Task: estimate the r2SCAN result for interstitial oxygen in amorphous indium zinc oxide (In:Zn = 5:1) (charge -2, as an oxide ion, with O bonded to In at 2.07 Å, In at 2.18 Å, In at 2.20 Å) (remark: a learned potential made the glass).
Answer: highest harmonic vibrational frequency of the defect atoms (host fixed) 519 cm⁻¹ and Bader partial charge on that oxygen -1.29 e

Q: What does r2SCAN give for Cl on O's site in amorphous InGaZnO4 of low density (5.24 g/cm³) (charge +1, as a chloride ion, with Cl bonded to Ga at 2.21 Å, Ga at 2.42 Å) (remark: a learned potential made the glass; a lower form exists)?
A: The highest harmonic vibrational frequency of the defect atoms (host fixed) is 318 cm⁻¹ and the Bader partial charge on that chlorine is -0.61 e.

Task: estimate the r2SCAN result for the F dopant at the O site of amorphous Ga-Zn-O with cation ratio Ga:Zn = 1:2 (net charge +1, threefold-coordinated fluoride, F–Ga distance 1.90 Å, F–Zn distances 2.17 and 2.19 Å) (remark: a learned potential made the glass).
Answer: highest harmonic vibrational frequency of the defect atoms (host fixed) 420 cm⁻¹ and Bader partial charge on that fluorine -0.80 e

Task: estimate the r2SCAN result for O_i in a-Ga2O3 (charge -2, as an oxide ion, with O bonded to Ga at 1.82 Å, Ga at 1.91 Å, Ga at 2.05 Å) (remark: a learned potential made the glass).
Answer: highest harmonic vibrational frequency of the defect atoms (host fixed) 625 cm⁻¹ and Bader partial charge on that oxygen -1.31 e

Task: estimate the r2SCAN result for F_O in amorphous In-Ga-Zn-O (In:Ga:Zn = 3:1:2) (charge +1, as a fluoride ion, with F bonded to In at 2.12 Å, In at 2.32 Å, In at 2.40 Å, In at 2.43 Å) (remark: a learned potential made the glass).
Answer: highest harmonic vibrational frequency of the defect atoms (host fixed) 423 cm⁻¹ and Bader partial charge on that fluorine -0.80 e

Task: estimate the r2SCAN result for F_O in amorphous In-Ga-Zn-O (In:Ga:Zn = 1:1:2) (charge state +1, F⁻ ion bound to one Zn at 2.03 Å and one In at 2.16 Å) (remark: a learned potential made the glass).
Answer: highest harmonic vibrational frequency of the defect atoms (host fixed) 348 cm⁻¹ and Bader partial charge on that fluorine -0.79 e